PBEsol run on YCo3Ni2 [Cmmm] finished: mean interatomic distance between cobalt and its 6 nearest neighbouring atoms = 2.384 Å
PBEsol run on Co2InNa3O6 [C2/m, #12] finished: mean interatomic distance between cobalt and its 6 nearest neighbouring atoms = 1.962 Å, mean interatomic distance between indium and its 6 nearest neighbouring atoms = 2.153 Å